First-principles data

## H2PO4⁻-induced splitting of WO2(OH)-OWO2OH (WO3 model cluster) at its W–O bond under aqueous conditions, extra explicit waters: 3, etchant: 1 M, path: new group binds to the metal first
ωB97M-V/C-PCM//B3LYP-D4 results
remark: this method missed its lab check; the metal has fewer neighbors than in many solids, so may react far more easily than its film; the metal may hold too few waters; ωB97M-V's barriers on metals are below measured ones; forms with a further bridge, which can be much lower, were left out
largest free energy barrier at 25 °C measured from the reactants or any preceding minimum: 31.6 kJ mol⁻¹
log10 of the Eyring rate constant per bond (s⁻¹) at 25 °C and 1 M etchant: 7.3

## GaAlAs2 (P-4m2) containing 1.4×10²¹ C atoms/cm³ in place of 6.25% of the As atoms, ordered alloy supercell, periodic charge-neutral doping, pristine r2SCAN lattice constants, SOC not included
HSE06 on r2SCAN geometries results
remark: not checked against measurements
ΔE of the lowest split CBM level (doped minus undoped): -0.053 eV
unfolded spectral weight of the lowest component of the split conduction band minimum: 47 %
shift of the second-lowest split CBM level upon doping: 0.100 eV
Bloch spectral weight of the next-to-lowest level of the split CB edge: 49 %

## CaF2 (111) surface, reaction Ca* + F* + HI(g) → CaI* + HF(g) at a top Ca atom (originally bonded to 7 F), cell area 1.52 nm²
RPBE//r2SCAN+rVV10 results
remark: not checked against measurements
ΔE_rxn for the ligand-uptake step: 0.12 eV

## reaction MoH2Cp2* → MoHCp2* + H* on Si-terminated tetragonal MoSi2(112) precovered with 15.7 Si per nm², A = 1.65 nm²
rev-vdW-DF2 results
remark: the surface itself rearranges; the layer rearranges into a lower form than its reference; the search may have missed a lower arrangement of the layer; the layer is metastable
imaginary frequency of the transition state (magnitude, rigid slab): 792 cm^-1
net charge on the adsorbate at the saddle point (Bader partitioning): -0.03 e

## amorphous Al2O3 on amorphous SiO2, O vacancy with added 2 H (charge +2; 0.4 Å into the amorphous Al2O3 from the interface; nearest its centre are H at 0.7 Å, H at 1.4 Å and O at 1.8 Å) in a stack
PBEsol on HSE06 geometries results
remark: atoms' shifts narrowly missed their lab check; one small model of the interface; includes a wider rearrangement of the stack
O 1s ΔBE due to the defect (initial state, single atom, r = 4.4 Å from the defect centre): 1.03 eV

## an O vacancy near the interface of amorphous Al2O3 on β-Ga2O3(-201), 6.0 Å into the β-Ga2O3 from interface 1, at a site bonded to 4 Ga, Fermi level at the VBM of β-Ga2O3, against O2 molecules
HISS results
remark: one site in one model; not checked against measurements
formation energy for a defect charge of +2: -2.47 eV
formation energy for a defect charge of +1: 1.86 eV
formation energy for a defect charge of 0: 5.46 eV

## nitrogen dangling bond with three Ga neighbours plus an added F atom, near the interface of SiO2 grown on the polar faces of GaN, interface 2 (SiO2 on N-polar GaN(000-1)), 1.0 Å into the GaN
r²SCAN results
remark: one site in one model; a lower structure may be missing; the passivant doesn't stay bonded at the defect; the defect moves or rebonds away from this site; the same calculation in HSE06 missed its lab check
Et − Ev (0/-1), GaN: 1.11 eV
Et − Ev (-1/-2), GaN: 1.72 eV

## amorphous Ga2O3, reaction Ga-O + HF → Ga-F + H-O of one molecule with one Ga-O bond, mean over 3 typical bonds
r2SCAN+rVV10 results
remark: this method missed its lab check on reaction energies; a learned potential made the glass; the search is unsure in glasses with a metal; many such bonds gave no path; at some sites the attacked bond doesn't fully break; at some sites it includes a lasting rearrangement of the glass
reaction energy relative to the gas-phase molecule and the pristine glass (negative = exothermic): -0.47 eV

## HfO2, tetragonal, S.G. P42/nmc, cation sites 3.12% La and 3.12% V, unstressed, disorder represented by a single Hf30LaVO64 quasirandom cell
GGA-PBEsol results
remark: not checked against measurements; the tetragonal cell is distorted, and is tetragonal only on average
direction-averaged optical permittivity: 5.19

## MFM capacitor at V = 0 (film: Pca21 Hf0.5Zr0.5O2 (001), both electrodes: RuO2 (100) with O termination), 8 cation planes thick, ordered alloy, rutile RuO2 strained to fit the film, abrupt single-domain model, polarization counted from cubic fluorite, with 1 O added for each outermost cation at its top interface
PBEsol on r2SCAN+rVV10 geometries results
remark: not checked against measurements; an energy is sensitive to spin
energy difference between polarization states (up minus down): -0.92 J m-2

## non-crystalline InGaZnO4 bearing 6.9 surface OH groups per nm², reaction O-H* + InMe2(dmp) → O-InMe(dmp)* + CH4 (first ligand exchange; dmp = 3-dimethylaminopropyl), simulation cell of area 1.16 nm²
HSE06-D3(BJ)//r2SCAN+rVV10 results
remark: r2SCAN+rVV10 missed its lab check on barriers; one patch of a glass that a learned potential made
intrinsic activation energy (adsorbed state to transition state): 0.91 eV
transition state energy ETS referenced to the non-interacting reactants: -0.48 eV
reverse barrier height measured from the adsorbed product state: 1.86 eV
overall Ea (max. rise from any state to a later state, incl. desorption): 0.91 eV

## Re (space group P63/mmc), free-standing 1.25 nm diameter [0001] nanowire, 37 atoms per repeat
r²SCAN results
remark: not checked against measurements
energy ΔE above the bulk crystalline phase (T = 0 K): 0.964 eV/atom
excess energy per unit nominal surface area at 0 K: 3.27 J m-2